First-principles data

Mn solute at the Σ9 (221)[1-10] STGB in fcc Rh, substituted for Rh, areal solute concentration 1.15 atoms/nm²
functional: DFT-LDA
magnetic moment of the Mn impurity: 2.81 Bohr magnetons

Mn_Al at the Σ7 (321)[-111] STGB in CsCl-type RuAl, with 1.0 solute atoms per square nanometre
functional: DFT (PBEsol)
remark: the solute's site lies off the boundary plane
magnetic moment of the Mn impurity: 2.54 Bohr magnetons